Simulation summary

Y7CuIn8Te16(001) slab in Cm by r²SCAN (remark: perhaps lowered by a distortion) -> surface energy per unit area 0.27 J/m^2
Cu16Zn7FeSn8S32 in I-4 by r²SCAN (remark: the magnetic order is undecided) -> maximum magnetic moment on an individual atom 3.21 Bohr magnetons, saturation magnetisation μ_0M_s 0.04 T, energy gain of the FM state over the most stable alternative spin configuration -1 meV per magnetic atom
Y3CuGe2(101) slab in Pnma by r²SCAN+rVV10 -> surface energy per unit area 1.31 J/m^2
HgInAsTe in R3m by HSE -> calculated band gap 0.00 eV
BaZnBiAs in I4/mmm, (105) surface by r²SCAN+rVV10 -> surface energy per unit area 0.62 J/m^2
NaSrMnH6 in F-43m by HSE -> calculated band gap 2.71 eV
SrEr2O4 in Pnma by HSE -> ΔHf -3.50 eV/atom
Rh2Ge in Pnma, temperature: 300 by Boltzmann equation in r²SCAN -> mean ratio of phonon line width to phonon frequency at room temperature (DFT-BTE, r2SCAN) 2.31 %, r2SCAN BTE coherent share of κ_lat at room temperature 7.39 %
LiRhGe4 in I4/mcm by r²SCAN+rVV10 -> relative area of the {001} form in the equilibrium morphology 5.5 %
SrGa2Se4 in Cccm by DD-r²SCANH with spin-orbit coupling -> difference between the lowest direct and fundamental band gaps (E_dir − Eg) in DD-r2SCANH 0.13 eV
CdC6O4N10H8 in C2/c, (001) surface by r²SCAN+rVV10 -> E_vac − E_CBM (semilocal DFT) 1.18 eV, semi-local DFT ionization potential (IP) 5.78 eV
Ti2Ni2Ga(110) slab in P4_2/mnm, non-spin-polarized by r²SCAN -> surface energy per unit area 2.17 J/m^2
Nb10C7(130) slab in C2/m by DFT-LDA -> surface energy per unit area 3.03 J/m^2
Cu2ZnGeTe2S2(100) slab in C2 by r²SCAN -> ionization potential 4.77 eV
FeSi-type RuSi in P213, interstitial K by the study of a defect (r²SCAN, against HSE06's band edges) -> defect formation energy E_f (EF at midgap, most favorable chemical potentials) 11.40 eV
ZrPt in Cmcm, temperature: 1200 by PET-MAD, by classical dynamics -> average linear CTE (300–1200 K, MD with a universal MLIP) 9.6 ×10⁻⁶ K⁻¹
wurtzite-stannite Cu2MgSiSe4(110) slab by r²SCAN -> surface energy per unit area 0.29 J/m^2
Lu3GeSe2(010) slab in Immm by r²SCAN+rVV10 -> electron work function 2.97 eV
CrHfTe4 in P2/m by r²SCAN+rVV10 -> calculated band gap 0.00 eV
Sr6HoSc(BO3)6 in R-3 by r²SCAN -> theoretical density 4.51 g/cm³, signed distance to the hull of all other phases (positive above) -8 meV/atom
L11 NiCu(01-12) slab by RPBE -> adsorption energy of intact NH3 (RPBE) -0.40 eV
CdIn4Sb4S in Cm by the study of doping limits (r²SCAN+rVV10, against HSE06's band edges) -> p-type doping limit above the VBM -0.06 eV, n-type Fermi-level pinning position below the conduction band edge -0.30 eV, doping limit (lesser of n-type and p-type) -0.30 eV
RuRh2(103) slab in I4/mmm by RPBE (remark: on (103), O next to Ru, H to Rh and Ru) -> dissociative chemisorption energy of H2O with fragments on neighbouring sites at the RPBE level -0.07 eV
alpha-AgVO3 in C2/c by HSE -> calculated direct band gap 3.34 eV, calculated band gap in the presence of spin-orbit coupling 3.08 eV
In2S3 in I41/amd, no spin by r²SCAN+rVV10 -> theoretical density 4.56 g/cm³, energy of cohesion 3.66 eV/atom; vs observed: In2S3 (I41/amd): density 4.63 g/cm³, cohesive energy 3.45 eV per atom (heats of formation)
Zr2AlC MAX phase in P6_3/mmc by r²SCAN (remark: −0.96 eV on another face) -> H adsorption energy (r2SCAN) -1.55 eV
Gd2HgS4(110) slab in I-42d by r²SCAN -> surface energy per unit area 0.58 J/m^2
Ca3Si2O6(OH)2·2H2O in Cc by r²SCAN -> G 35 GPa, elastic modulus (E) 92 GPa
Mn2NbS6(20-1) slab in C2/m by r²SCAN+rVV10 -> surface energy per unit area 0.17 J/m^2
CoIr7 in Fm-3m by r²SCAN -> elongation of the equilibrium morphology 1, Wulff shape flatness 1, dominant facet family's share of the equilibrium crystal shape (ECS) area 67 %, mean surface energy of the equilibrium morphology 2.63 J/m^2, energy of formation for a particle 5 nanometres in size 0.298 eV/atom, degree of sphericity of the equilibrium crystal habit 0.93
TaPd6Cd(112) slab in P4/mmm by r²SCAN -> electron work function 4.79 eV
K2NpO4 in I4/mmm by r²SCAN -> ΔHf -2.72 eV/atom; vs observed: K2NpO4 (phase not stated): formation enthalpy -1784.3 kJ/mol (298.15 K)